Calculated properties

Within transition-state theory on ωB97M-V//r2SCAN+rVV10, the reaction C4H9S* + H2 → BuSH + H* at a full inhibitor layer of butanethiol (bound by BuSH + OH* → C4H9S* + H2O; 5.6 per nm²) on Cu2O(100) with bridging OH at an areal density of 5.6/nm², standing in for copper's native oxide (1.43 nm² surface unit cell, gas-phase pressure of 10 Pa) (remark: r2SCAN+rVV10 missed its lab check on layers' densities and losses; a higher saddle may lie on the way) is found to have a log10 of the reverse rate constant in s⁻¹ (250 °C) of 6.0 and a log10 of the reaction probability per collision (250 °C) of -22.3.
thermally activated (plasma-free) ALD of NbSi2 on NbSi2(10-12) with Si termination, exposures in the order Nb(CH3O)5, SiCl4, H2 (doses: 10 Pa for 2 s then 100 Pa for 10 s then 100 Pa for 10 s, with 5 s purges) was studied in a mean-field microkinetic model on r2SCAN+rVV10//rev-vdW-DF2 (worse than guessing on published processes) (remark: this model missed its lab check; growth from the precursor alone may be false; the model has no sink for the precursor's carbon, so any that stays limits growth; saturation is unsure, as dense layers rebuild the surface; no growth of NbSi2, with solid SiO2 favoured; that may be false, as this functional puts deposition too far uphill), where its net Nb growth per cycle (400 °C) equals 0.00 atoms/nm² and its net Si growth per cycle (400 °C) equals 0.00 atoms/nm².
a lone Ag atom on unsupported monolayer 1H-MoS2 with one S vacancy on the upper face, under 6% in-plane biaxial tension was studied in rev-vdW-DF2 on r2SCAN+rVV10 geometries (remark: the same calculation in r2SCAN+rVV10 missed its lab check), where its binding energy (at its deepest site, against the free atom, positive if bound) equals 3.05 eV, its energy relative to the free atom (at the transition state for passing through) equals -0.19 eV, its energy relative to an adatom on the pristine sheet (at its deepest site) equals -2.06 eV and its energy relative to an adatom on the pristine sheet (at the transition state for passing through) equals 0.80 eV.
Within DD-r2SCAN, P on the Hf site (P_Hf) in m-HfO2 (total magnetic moment 0 μB for q = +1 and 1 μB for q = 0, metastable configuration at q = +1) (remark: one charge is never the lowest (negative U); one vibration describes it poorly; from an extrapolated curve; such values missed their lab check) is found to have a Huang Rhys factor (charge 0, from the geometry of charge +1) of 110.
Within r2SCAN+rVV10, the etch step (*O)Si(OH)3 + H2O(g) → *OH + Si(OH)4(g) (H2O breaking the last Si-O back bond; once the site has reacted with 1 H2O) on hydroxylated (0001) surface of α-quartz SiO2 with 9.7 geminal Si-OH groups per nm² (1.44 nm² supercell) is found to have a change in the cell's outward dipole (after the step, with any gaseous product gone, from the surface before the step) of 0.05 e Å.
Within r2SCAN+rVV10, a free-standing (100) film of 6 cation layers cut from polar orthorhombic (Pca21) Hf0.5Zr0.5O2 (polar axis c, Hf and Zr in alternate planes, with 2 NH3 taken up on each face per 26 Å² cell) (remark: not checked against measurements) is found to have a surface stress along the cell's 5.04 Å edge (positive if tensile) of -0.95 N/m, a surface stress perpendicular to the cell's 5.04 Å edge (positive if tensile) of -1.93 N/m and a magnitude of the shear surface stress along the cell's 5.04 Å edge of 1.60 N/m.
Within harmonic transition-state theory on RPBE//rev-vdW-DF2, the surface reaction cyclo[C(CH2CH3)(SiH3)CHCHCHCH](ads) → EtCp(ads) + SiH3(ads) on Ni-terminated δ-Ni2Si(100) (b < a < c setting) (remark: it probably has a faster way to split) is found to have a log10 of the forward rate constant in s⁻¹ (200 °C) of 1.4, a log10 of the forward rate constant in s⁻¹ (300 °C) of 3.7, a log10 of the forward rate constant in s⁻¹ (400 °C) of 5.3, a log10 of the backward rate constant in s⁻¹ (300 °C, per site at unit coverages) of -2.3 and a log10 of the reaction probability per collision from the gas (300 °C) of -3.6.
an isolated Kr⁰–Rh⁰ atom pair (lowest state found, impact parameter b = 0, vs. Ecm) was studied in scalar-relativistic MP2 (remark: not checked against measurements), where its distance of closest approach (at 1000 eV) equals 0.652 Å and its distance of closest approach (at 3000 eV) equals 0.4656 Å.
Within r2SCAN, Mg_Ga at the (111) CTB in cubic GaSb (space group F-43m) (ortho-twin, in the -1 charge state) (remark: not checked against measurements) is found to have a segregation energy (on the site nearest the fault plane, negative if bound, from the side of the polar fault on which the guest's energy is lower) of -0.013 eV.
Within optB88-vdW//r2SCAN+rVV10, the reaction [C3H8N]* + HfCp(NMe2)3 → NMe2* + [C3H8N]Hf(C5H5)(NMe2)2* (HfCp(NMe2)3 = (cyclopentadienyl)tris(dimethylamido)hafnium) at a full inhibitor layer of trimethylamine (bound by NMe3 → C3H8N* + ½ H2; 3.2 per nm²), less one molecule per cell, on bare Ru(0001) surface (1.57 nm² surface unit cell) (remark: not checked against measurements; a product has no bond to the surface, and might desorb) is found to have a reaction energy (from the separated reactants to the adsorbed products) of -0.31 eV.
Ge-site-doped SiGe (F-43m) with 8.7×10²⁰ N atoms per cm³ (3.7% of that sublattice) (chemically ordered alloy, ordered neutral dopants, lattice constants fixed at pristine r2SCAN values, dopant site symmetry 3m) was studied in r2SCAN (remark: not checked against measurements; another form is close in energy, and other methods may prefer it), where its mean nearest-neighbor distance of N equals 2.192 Å, its shortest nearest-neighbor distance of N equals 1.859 Å, its longest nearest-neighbor distance of N equals 3.192 Å, its displacement of N from the lattice site equals 0.59 Å, its magnetic moment per dopant equals 0.97 μB and its mean nearest-neighbor distance of the replaced atom in the undoped host equals 2.402 Å.
Within HSE06 on r2SCAN geometries, an O atom (bonded to 2 In, 1 Ga and 1 Zn; 2.70 Å from the defect) at an O vacancy holding two H (charge 0; as two H on metals; the missing O was bonded to 2 In and 1 Ga; nearest metals Ga at 1.8 Å, In at 2.3 Å, In at 2.4 Å, Ga at 3.2 Å and Ga at 3.4 Å) in amorphous InGaZnO4 of low density (5.24 g/cm³) (remark: such values missed their lab check; a learned potential made the glass) is found to have a quadrupole coupling C_Q of ¹⁷O of 2.71 MHz.
V_O near the interfaces of a HfO2/SiO2 bilayer on Si(001) (interface no. 4, lower (001) face of Si/amorphous SiO2, 2.6 Å from the interface into the SiO2, site coordinated by 2 Si) was studied in HISS (remark: one site in one model; shallow levels aren't counted; includes a wider rearrangement of the stack), where its stable charge across the gap of Si equals 0.00 e.
one Mg atom on free-standing monolayer 1T-PtSe2 with one Se vacancy in the upper face was studied in RPBE on r2SCAN+rVV10 geometries (remark: not checked against measurements; assumes that the spin changes freely; leaving the opening costs more), where its barrier to pass through the sheet from where it lands (from above) equals 1.09 eV and its barrier to pass through the sheet from where it lands (from below) equals 0.86 eV.
an isolated V⁰–W⁰ atom pair (lowest-energy electronic state found) was studied in scalar-relativistic r2SCAN, where its energy of the next electron configuration found above the lowest (0.7 Å apart) equals 0.64 eV, its energy of the next electron configuration found above the lowest (1.6 Å apart) equals 0.17 eV, its energy of the next electron configuration found above the lowest (1.8 Å apart) equals 0.02 eV and its energy of the next electron configuration found above the lowest (2 Å apart) equals 0.22 eV.
the gas-phase reaction Co(tmeda)Cl2 → Co(tmeda)Cl + Cl (tmeda: tetramethylethylenediamine) was studied in CCSD(T)//PBE0-D3(BJ) (remark: not checked against measurements; the program warned about an electronic state), where its reaction enthalpy at 298 K equals 418.8 kJ/mol.